Calculated properties

## amorphous InGaZnO4 (cooled at 270 K/ps), O atom (bonded to 2 In, 1 Ga and 1 Zn; 2.57 Å from the defect) at an O vacancy (charge +2; the missing O was bonded to 2 In and 1 Zn; nearest metals Zn at 2.0 Å, In at 2.0 Å, In at 2.6 Å, Ga at 3.1 Å and Ga at 3.2 Å)
r²SCAN results
remark: such values missed their lab check; a learned potential made the glass
C_Q(¹⁷O): 3.53 MHz
EFG asymmetry parameter η: 0.23